DFT results

We ran r²SCAN+rVV10 on α-quartz SiO2(0001) with 9.7 geminal silanols per nm², after adsorbing 0.7 HCl per nm² (1.44 nm² cell) (remark: from a provisional projection) and found that its mean ICOHP per H-Cl bond, added H with 1 Cl neighbors is -7.37 eV and its average covalent bond order ICOBI between H and Cl for newly added H bonded to 1 Cl is 0.79.